r²SCAN gives the (010) intermetallic Sr2PdCuGa4 surface (space group Amm2) (Sr2PdCuGa4-terminated, with Sr2PdCuGa4 beneath) an outer atoms move out from slab middle (Cu) of -0.07 Å, an outer atoms move out from slab middle (Ga) of 0.03 Å, an outer atoms move out from slab middle (Pd) of -0.04 Å and an outer atoms move out from slab middle (Sr) of -0.09 Å.